formula & symmetry & case & method & remark & result \\
\hline
4H-SiC & - & substitutional Os impurity at the Si site (OsSi), 4H polytype, charge +1, spin 1/2, on the quasi-cubic site of Si, about Cs symmetry, nucleus: Si with 4 C at 1.87 to 1.91 Å, 3.09 Å from the atom with the most spin, mean of 2 alike & PBEsol on HSE06 geometries & - & local spin population from Voronoi analysis 0.019 electrons \\
formation of [Rh(C$_{6}$H$_{5}$N$_{3}$)(OH)(H$_{2}$O)$_{4}$]²⁺ from [Rh(H$_{2}$O)$_{6}$]³⁺ and C$_{6}$H$_{4}$N$_{3}$⁻ in aqueous solution with release of H$_{2}$O & - & ligand, in any protonation state: benzotriazole & ωB97M-V/C-PCM//B3LYP-D4 with no outer waters & the same calculation in ωB97M-V/SMD missed its lab check & decadic logarithm of the complexation constant at 25 °C 32.6 \\
β-Si$_{3}$N$_{4}$(0001) surface with 6.0 F atoms and 6.0 NH groups per nm² & - & etch step (*N)2SiF2 + HF(g) + HF(g) → (*N)SiF3 + *NH + HF(g) (HF breaking the Si-N back bond, with a second HF as the proton's relay; once the site has reacted with 1 HF; the site also has a dative bond to *NH2), cell area 1.50 nm² & r2SCAN+rVV10 & one edge is a state of the slab's back; other bonds change too & vacuum-aligned highest occupied level of the product slab, free of gaseous products -6.45 eV; lowest unoccupied energy level of the slab relative to vacuum after the reaction step and removal of any gaseous product -1.86 eV \\
a Ga vacancy with added H near the interface of Al2O3 on GaN(0001) & - & 0.8 Å into the GaN from interface 1, the Ga face, (0001), of GaN against Al2O3 & DFT (r2SCAN) & one site in one model; the defect moves or rebonds away from this site; includes a wider rearrangement of the stack; not checked against measurements & E$_{b}$(H) at constant q = +4 (vs. free H atom, E$_{b}$ > 0 means bound) 4.48 eV; E$_{b}$(H) at constant q = +3 (vs. free H atom, E$_{b}$ > 0 means bound) 3.93 eV; E$_{b}$(H) at constant q = +2 (vs. free H atom, E$_{b}$ > 0 means bound) 4.17 eV; E$_{b}$(H) at constant q = +1 (vs. free H atom, E$_{b}$ > 0 means bound) 3.60 eV; E$_{bind}$(H) (relative to the isolated atom, ε$_{F}$ at the VBM of GaN, positive if exothermic) 4.13 eV \\
HfZrO$_{4}$ & Pc, monoclinic & substitutional Mn impurity at the Hf site (MnHf), polar orthorhombic phase, Hf and Zr in alternate (001) planes, charge -1, spin 2, about C1 symmetry, nucleus: O with 1 Hf at 2.04 Å and 2 Zr at 2.04 to 2.14 Å, 2.71 Å from the atom with the most spin & r2SCAN on HSE06 geometries & in a test radical the isotropic part was over 25% off the all-electron value & a$_{iso}$(¹⁷O) -3.31 MHz; ¹⁷O dipolar hyperfine coupling T (A∥ = a$_{iso}$ + 2T) -0.96 MHz \\
monoclinic ZrO$_{2}$ & - & La-La pair (LaZr–LaZr), charge -1, spin 1/2, about C1 symmetry, nucleus: O with 2 Zr at 2.18 Å and 1 La at 2.54 Å, with the most spin & hybrid DFT (HSE06) & this charge is never the stable one & local p-channel spin population (PAW-sphere projection) 0.667 electrons \\
single O vacancy near where noncrystalline Al$_{2}$O$_{3}$ meets the (11$\bar{2}$0) face of ZnO & - & a-Al$_{2}$O$_{3}$, distance to interface 1: 2.1 Å, site coordination: 3 Al, E$_{F}$ = E$_{VBM}$(ZnO), reference: O$_{2}$ molecule & hybrid DFT (HSE06) & one site in one model; not converged with the cell's size; a lower structure may be missing; not checked against measurements & formation energy for a defect charge of +2 -1.51 eV \\
c-Si & - & Te-Au pair (TeSi–AuSi), charge -1, atom: Si with 3 Si at 2.32 to 2.33 Å and 1 Au at 2.34 Å, 2.3 Å from the defect & PBEsol ΔSCF on r2SCAN geometries & such values missed their lab check; one k-point can split like atoms by about 0.3 eV; the frozen core may make Si's shifts 10 to 20% too large & Si 2p core-level shift (CLS) referenced to the ideal bulk crystal -0.95 eV \\